Calculated properties

## gaseous RhH(PF3)4, name: hydridotetrakis(trifluorophosphine)rhodium
binary-encounter-Bethe (BEB) theory on G0W0 levels//ωB97X-D3(BJ) results
remark: not checked against measurements
electron-impact ionization rate coefficient (Maxwellian electrons, kT = 2 eV): 3.6e-16 m³/s
electron-impact ionization rate coefficient (Maxwellian electrons, kT = 3 eV): 3.1e-15 m³/s
electron-impact ionization rate coefficient (Maxwellian electrons, kT = 5 eV): 2.3e-14 m³/s
electron-impact ionization rate coefficient (Maxwellian electrons, kT = 10 eV): 1.4e-13 m³/s

## gaseous Ta(OMe)4, name: tetramethoxotantalum
binary-encounter-Bethe (BEB) theory on G0W0 levels//ωB97X-D3(BJ) results
remark: not checked against measurements
electron-impact ionization rate coefficient (Maxwellian electrons, kT = 2 eV): 1e-15 m³/s
electron-impact ionization rate coefficient (Maxwellian electrons, kT = 3 eV): 6.2e-15 m³/s
electron-impact ionization rate coefficient (Maxwellian electrons, kT = 5 eV): 3.5e-14 m³/s
electron-impact ionization rate coefficient (Maxwellian electrons, kT = 10 eV): 1.7e-13 m³/s